First-principles data

Ba3Zr in contact with ZrO2 by r2SCAN with HSE06 band edges (remark: a learned potential made the glass; doubtful) -> p-type barrier height 4.38 eV
AlSb0.4375As0.5625/AlAs heterojunction (substrate: AlAs0.8125Sb0.1875(001)) by HSE06 + SOC -> conduction band offset E_c(AlAs) − E_c(AlSb0.4375As0.5625) -0.120 eV, valence band offset E_v(AlSb0.4375As0.5625) − E_v(AlAs) 0.573 eV, computed bandgap of AlSb0.4375As0.5625 1.39 eV, computed bandgap of AlAs 1.84 eV
Cr3C (010)/Be2C (111) stack by r2SCAN+rVV10 (remark: this method failed a lab check: work of separation) -> work of separation 3.34 J m-2
SiC (110) (F-43m)/ScNiBi (110) stack by r2SCAN+rVV10 -> work of separation 2.58 J m-2, shortest nearest-neighbor distance across the interface 2.02 Å, interface dipole 1.08 eV
Al (100) deposited on monoclinic ZrO2 (111) by r2SCAN+rVV10 with HSE06 band edges (remark: this method failed a lab check: a barrier's change between two metals on one substrate) -> n-type barrier height 0.761 eV, p-type barrier height 4.44 eV; vs measured: Al on ZrO2: Schottky barrier for electrons 1.6 eV (film, internal photoemission)
TlBr (100)/La4Ti3O12 (10-14) stack by r2SCAN+rVV10 -> work of separation 0.627 J m-2, shortest nearest-neighbor distance across the interface 2.55 Å, interface dipole -0.0588 eV
I4/m Ti5Te4(110) on Fm-3m RbI(100), fit 2 by r2SCAN+rVV10 -> shortest nearest-neighbor distance across the interface 3.15 Å, interface dipole 0.962 eV
HfRhZn (space group Cmcm) by DFT (r2SCAN) -> r2SCAN-calculated adhesion work W_adh at the interface with MgO(001) 0.62 J m-2, interface energy with MgO(001) (r2SCAN) 2.30 J m-2, r2SCAN wetting ratio W_a/W_c on MgO(001) substrates 0.17
HfO6Si2 (space group C2/c) by r2SCAN+rVV10 -> DFT (r2SCAN+rVV10) work of adhesion to the nickel (111) surface 1.08 J m-2, Ni(111) interface energy σ_int from r2SCAN+rVV10 2.57 J m-2, r2SCAN+rVV10 wetting ratio with Ni(111) 0.22
Si3Ge (112) [diamond structure (110)] grown on KLaO2 (10-14) by r2SCAN+rVV10 with HSE06 band edges -> valence band offset E_v(Si3Ge) − E_v(KLaO2) 2.56 eV, conduction band offset E_c(Si3Ge) − E_c(KLaO2) -1.75 eV
InP0.8125As0.1875/Ga0.0625In0.9375P heterojunction (substrate: Ga0.0625In0.9375P(110)) by HSE06 + SOC -> conduction band offset E_c(Ga0.0625In0.9375P) − E_c(InP0.8125As0.1875) 0.0486 eV, valence band offset E_v(InP0.8125As0.1875) − E_v(Ga0.0625In0.9375P) 0.170 eV, computed bandgap of InP0.8125As0.1875 1.19 eV, computed bandgap of Ga0.0625In0.9375P 1.41 eV
1T'-MoTe2 (001)/AlGaAs2 (100) [zincblende (110)] stack by r2SCAN+rVV10 (remark: this method failed a lab check: work of separation) -> work of separation 0.235 J m-2